formula	space group	system	theory	remark	result
InAlP2	P-4m2	Si on P's site	r2SCAN with HSE06 band edges	such peaks were too low in GaN; this method missed its lab check on levels	PL peak position for radiative electron capture by the 0 charge state 1.32 eV
cristobalite-like GeSe2	I-42d	B on Se's site	r2SCAN+rVV10 with HSE06 band edges	a charge may not be stable; such peaks were too low in GaN	emission peak energy for radiative hole capture in charge state -2 1.37 eV